individual Al adatom on Ag(111) at +3% (tensile) in-plane biaxial strain | r²SCAN+rVV10 | nearest Ag neighbor distance in the transition-state geometry of the most favorable hop: 2.46 Å | height h at the TS of the most favorable hop, above the top atom of the clean surface: 1.67 Å | Bader charge in the transition state (TS) of the easiest hop: 0.85 e | absolute Hirshfeld spin moment of the adatom at the saddle point of the easiest hop: 0.00 Bohr magnetons